Computed values

| Crystal | Case | Theory | Remark | Result |
|---|---|---|---|---|
| PrMg₂(111) deposited on La₂GeI₂(0001) | - | r2SCAN+rVV10 | this method failed a lab check: work of separation | work per unit area to separate the interface into two free surfaces 0.55 J m⁻² |
| Sc₃InN(100) deposited on V₃Sn(100) | - | r2SCAN+rVV10 | - | work per unit area to separate the interface into two free surfaces 2.82 J m⁻²; shortest distance across the interface 2.01 Å; contact potential difference V_CPD -0.34 eV |
| In₀.₃₁₂₅Ga₀.₆₈₇₅As–In₀.₆₈₇₅Al₀.₃₁₂₅P heterointerface, coherently strained to (110)-oriented InP | - | HSE06 + spin-orbit coupling | - | conduction band offset E_c(second layer) − E_c(first layer) 0.623 eV; valence band offset E_v(first layer) − E_v(second layer) 0.552 eV; theoretical band gap E_g of the first layer 0.537 eV; theoretical band gap E_g of the second layer 1.712 eV |
| Y_Ti at the C54-TiSi₂(010)/Si(001) interface | 1.35×10¹⁴ per cm² | hybrid DFT (HSE06) | an idealized interface; the same calculation in r2SCAN failed its lab check | electron Schottky barrier height 0.35 eV; Schottky barrier height for holes 0.80 eV |
| rhodium silicide (100) deposited on zinc fluoride (100) | - | r2SCAN+rVV10 | - | shortest distance across the interface 1.69 Å; interface dipole Δ -1.31 eV |
| magnesium silicon arsenide (101) deposited on arsenic trisulfide (010) | - | r2SCAN+rVV10 | - | work per unit area to separate the interface into two free surfaces 0.61 J m⁻²; shortest distance across the interface 2.46 Å; interface dipole Δ -0.55 eV |
| amorphous Zn0.8Hf0.2O1.2 on GaN | - | DFT (r2SCAN) | a learned potential made the glass | insulator mass density ρ 6.319 g/cm3; ε_∞ of the gate dielectric 3.960 |
| Pnma PbCl2(001) on P21/c La2SiO5(100) | - | r2SCAN+rVV10 | - | work per unit area to separate the interface into two free surfaces 0.89 J m⁻²; shortest distance across the interface 2.32 Å; interface dipole Δ 1.40 eV |
| Pmmn CuTe(001) on P4/mmm MnAl(001) | - | r2SCAN+rVV10 | - | work per unit area to separate the interface into two free surfaces 1.56 J m⁻²; shortest distance across the interface 2.65 Å; contact potential difference V_CPD 0.76 eV |
| RbLuO₂(101̄4) on a rhombohedral germanium telluride (112̄0) substrate | - | r2SCAN+rVV10 with HSE06 band edges | - | valence band offset E_v(film) − E_v(substrate) -2.26 eV; conduction band offset E_c(film) − E_c(substrate) 2.20 eV |
| Rh(111) on MgO(110) (rock salt structure) | - | r2SCAN+rVV10 | this method failed a lab check: a work of adhesion's change between two substrates | reversible work per unit area to separate the interface into two free surfaces 2.27 J m⁻²; W_ad (capped at 2γ_metal) 2.27 J m⁻²; contact angle 99 degrees |
| P-6m2 TaN(10-10) on Pnma TiSi(110) | - | r2SCAN+rVV10 | - | work per unit area to separate the interface into two free surfaces 2.18 J m⁻²; shortest distance across the interface 1.76 Å; contact potential difference V_CPD 1.03 eV |
| dinickel silicide/silicon(110) Schottky contact, with segregated Er | - | DFT (r2SCAN) | - | interface energy 0.64 J m⁻² |
| Y₅Ge₃(0001) deposited on V₆C₅(0001) | - | r2SCAN+rVV10 | - | work per unit area to separate the interface into two free surfaces 3.39 J m⁻²; shortest distance across the interface 1.94 Å; contact potential difference V_CPD -1.65 eV |
| LiZn(111)/ferroelectric orthorhombic zirconia(100) | - | r2SCAN+rVV10 with HSE06 band edges | this method failed a lab check: a barrier's change between two metals on one substrate | φ_Bn 0.95 eV; φ_Bp 4.55 eV |
| R-3m SnSb2Te4(0001) on Fm-3m Cs2TeCl6(111) | - | r2SCAN+rVV10 with HSE06 band edges | - | valence band offset E_v(film) − E_v(substrate) 2.03 eV; conduction band offset E_c(film) − E_c(substrate) -0.94 eV |